Computed values

Formula & System & Functional & Remark & Result \\
\hline
aqueous Si(OH)₂F-H + OH⁻ reaction (Si-H bond broken) & with 3 extra explicit water molecules and 1 M etchant, via an associative route other than the lowest route identified & ωB97M-V/SMD//B3LYP-D4 & this method missed its lab check & Gibbs free energy barrier at 25 °C (largest rise from the reactants or any preceding minimum) 60.2 kJ/mol \\
H₃PO₄-assisted hydrolysis of the Si–O bond in the silicon oxynitride cluster model Si(NH₂)₃-OSiH₃ in aqueous solution & associative attack at 1 molar etchant, with 3 more water molecules included explicitly & ωB97M-V/SMD//B3LYP-D4 & this method missed its lab check; probably overstates the barrier, as another protonated group would leave first & Gibbs energy of activation at 25 °C taken as the largest increase from the reactants or any preceding minimum on or off the reaction path 100.2 kJ/mol; decadic logarithm of the Eyring–Polanyi rate per bond in s⁻¹ at 25 °C with etchant at 1 mol dm⁻³ -4.8 \\